Simulation summary

## triclinic Pb2STe (space group #2), neutral lead vacancy (next to 3 S and 3 Te), 32-atom supercell, referenced to the pure elements
HSE06 results
remark: doubtful: it includes the strain energy of another functional's geometry
ΔEf: 2.31 eV

## trigonal Al3Ga2InP6 (space group #156), neutral indium vacancy, 48-atom supercell
PBEsol+D3(BJ) results
remark: doubtful
total spin magnetic moment of the cell: 0.969 μB

## rhombohedral LuNaSe2 (11-20) surface (space group #166), d_slab = 4.0 Å
r2SCAN+SOC results
γ_surf: 0.61 J m-2

## orthorhombic Cd3S2Se (space group #43), antimony-for-selenium substitution, substituted fraction x = 1/4
SevenNet-0 (machine-learned potential) results
ΔE_sub: 1.47 eV

## triclinic Cl2IRbSn (space group #2), neutral interstitial helium, 30-atom supercell
HSE06 results
calculated largest energy gap near the Fermi level: 2.637 eV
calculated HOMO-LUMO energy gap ΔEHL: 2.637 eV

## orthorhombic AsF5KORb (space group #44)
HSE06 results
calculated band gap: 5.47 eV

## orthorhombic MoNbTa6 (space group #65)
r2SCAN results
a: 6.576 angstrom
lattice parameter b: 9.274 angstrom
unit cell dimension c: 4.639 angstrom

## ScAlO3 perovskite (space group Pnma)
SevenNet-0 (machine-learned potential) results
Voigt–Reuss–Hill shear modulus: 107.0 GPa
polycrystalline Young's modulus (Hill): 272.9 GPa
Voigt-Reuss-Hill Poisson ratio ν_VRH: 0.276
polycrystalline longitudinal sound velocity: 9.104 km/s
vt (polycrystal): 5.066 km/s
elastic Debye temperature θD: 791.5 K
measured: shear modulus = 140 GPa (perovskite, isotropic aggregate), longitudinal speed of sound = 10.08 km/s (perovskite, isotropic aggregate), transverse speed of sound = 5.72 km/s (perovskite, isotropic aggregate)

## monoclinic dicadmium stannate (110) surface (space group #12), d_slab = 12.5 Å
mBEEF results
calculated direct band gap: 1.344 eV

## cubic GeIrV6 (space group #200), zinc-for-germanium substitution, substituted fraction x = 1/4
BEEF-vdW results
electronic DOS in a window of about ±0.4 eV centered on the Fermi energy: 1.063 states/eV per atom

## monoclinic Co5Ni2 (001) surface (space group #12), d_slab = 5.4 Å
r2SCAN+rVV10 results
magnetic moment per atom: 1.60 μ_B/atom

## TaMo2B2 (space group P4/mbm), Al substituting for B, 1 in 12
vdW-DF2 results
electronic DOS in a window of about ±0.4 eV centered on the Fermi energy: 0.451 states/eV per atom

## tetragonal Pd4Zn5Zr (space group #123), neutral palladium vacancy (next to 5 Pd, 8 Zn and 1 Zr), 40-atom supercell
LDA results
electronic DOS in a window of about ±0.4 eV centered on the Fermi energy: 0.448 states/eV per atom

## monoclinic Al4As7In3 (space group #8), neutral arsenic vacancy (site 5 of 7), 42-atom supercell, referenced to the pure elements
PET-OMat-S+D3(BJ) (machine-learned potential) results
ΔEf: 1.94 eV

## tetragonal Ir5MnV4 (space group #123)
AM05 results
remark: doubtful: it includes the strain energy of another functional's geometry
formation energy from the elements: -0.42 eV atom⁻¹

## tetragonal Pd6SiZn (100) surface (space group #139), d_slab = 4.0 Å
r2SCAN results
vacuum work function: 4.91 eV

## tetragonal AlCo2Ge (space group #123)
HSE06 results
electronic DOS in a window of about ±0.4 eV centered on the Fermi energy: 0.236 states/eV per atom

## tetragonal CrKNa2O4 (100) surface (space group #121), d_slab = 5.7 Å
PBEsol+DMFT results
largest persistent d-electron local moment in the paramagnet: 0.950 μB
instantaneous d-shell moment (maximum over sites): 1.766 μB

## monoclinic Mo4S5Se2Te (space group #6), isolated sheet, 1L
rVV10 results
formation energy from the elements: -0.68 eV atom⁻¹

## cubic F6FeHf (space group #225)
PBEsol+DMFT results
largest persistent d-electron local moment in the paramagnet: 3.916 μB
instantaneous d-shell moment (maximum over sites): 3.927 μB

## orthorhombic perovskite magnesium titanium trioxide
r2SCAN results
formation energy from the elements: -3.16 eV atom⁻¹
measured: MgTiO3 (geikielite, rhombohedral, R-3): formation enthalpy = -1573 kJ/mol, or -3.2601 eV/atom (298 K)

## rhombohedral Ag2Br6NaSb (space group #146), neutral silver vacancy (site 2 of 2), 30-atom supercell
r2SCAN results
mean outward relaxation of the nearest neighbours around the defect: 0.059 angstrom
max. displacement of host atoms: 0.257 angstrom

## triclinic BrF3RbSb (010) surface (space group #2), d_slab = 20.4 Å
HSE06 results
γ_surf: 0.10 J m-2

## NbSe5, tellurium-for-selenium substitution (next to 1 Nb and 2 Se) in a sheet, substituted fraction x = 1/30
HSE06 results
electronic DOS in a window of about ±0.4 eV centered on the Fermi energy: 0.147 states/eV per atom